DFT results

## InVO4 (F-43m)
HSE06 results
volumetric mass density: 2.446 g/cm^3
average nearest-neighbor distance: 1.741 Å
unit cell dimension a: 8.545 Å
mean V-site bond distance (CN = 4): 1.686 Å
experimental value: InVO4 (phase not stated): density = 4.61 g/cm³ (crystalline phase)

## C2 Ta1 Zr1 (R3m, No. 160)
HSE06 results
mean density of states in a window of roughly ±0.2 eV centred on EF: 0.386 states/eV per atom
average Fermi velocity: 4.559 10⁵ m/s

## Cd5 S1 Se3 Te1 (R3m, No. 160), uniaxial [11-20] strain of +1.2%
PET-MAD-S 1.6 (machine-learned potential) results
strain-induced change in total energy: 0.547 meV per atom
uniaxial stress σ (positive in tension): 0.510 GPa

## In1 Ni2 (Fd-3m, No. 227)
HISS results
lowest zone-centre optic mode frequency (negative when imaginary): 72.04 cm-1

## NiAgIn4 (P4/mmm)
PBEsol+DMFT results
largest screened d-shell local moment in the paramagnetic phase: 0.046 μB
maximum equal-time d-shell moment: 0.954 μB
quasiparticle mass enhancement: 1.083

## Fe1 La1 O9 Ru2 Sr2 (P-3m1, No. 164)
vdW-DF-C09 results
remark: doubtful: it includes the strain energy of another functional's geometry
E_mix (ref. Sr2LaFe3O9 and Sr2LaRu3O9, both P-3m1): -13.74 meV per atom

## Bi1 In1 Sb2 Se6 (Cm, No. 8)
r2SCAN+D3(BJ) results
atomic volume: 27.4 A^3/atom

## selenium (P3_121, No. 152), shear strain of +2.25% between the [11-20] and [0001] directions
PET-OMat-S+D3(BJ) (machine-learned potential) results
strain-induced change in total energy: 1.075 meV per atom
τ_shear: 0.644 GPa

## stannite Cu2HgGeS4 (I-42m), +3.38% shear strain between [001] and [110]
PBEsol results
lowest zone-centre optic mode frequency (negative when imaginary): 44.34 cm-1

## Cr6 Si1 Zn1 (P4/mmm, No. 123)
LDA results
remark: doubtful
atomic volume: 11.1 A^3/atom

## Nb1 Ni2 Ta3 (Fmm2, No. 42)
OFR2 results
atomic volume: 15.3 A^3/atom

## Ag1 Br3 I2 Tl4 (C2/m, No. 12)
PBEsol results
atomic volume: 34.3 A^3/atom

## Al2 As1 P1 (P3m1, No. 156), ε_biax = -1.2% in the (0001) plane
PET-OMAD-S (machine-learned potential) results
strain-induced change in total energy: 3.374 meV per atom
average in-plane normal stress (+ tensile, − compressive): -2.123 GPa

## SrSc2HfO6 (R-3)
BLYP results
atomic volume: 15.8 A^3/atom

## S3 Se1 Sn1 Ti1 (Pm, No. 6)
r2SCAN+D3(BJ) results
atomic volume: 22.1 A^3/atom

## InAlCl6 (C2)
SCAN results
remark: doubtful: it includes the strain energy of another functional's geometry
E_f: -1.57 eV atom⁻¹